Computed values

Task: estimate the r2SCAN+rVV10 result for monoclinic BaAs3 (C2/m).
Answer: modulus of rigidity 26 GPa and tensile modulus 64 GPa

Q: What does DFT-r2SCAN give for tetragonal RbCaFe4As4 (P4/mmm)?
A: The maximum local magnetic moment is 2.85 Bohr magnetons, the saturation magnetization is 0.00 T, the abs(P(EF)) is 0.0 % and the min(E_non-FM) − EFM is -163 meV per magnetic atom.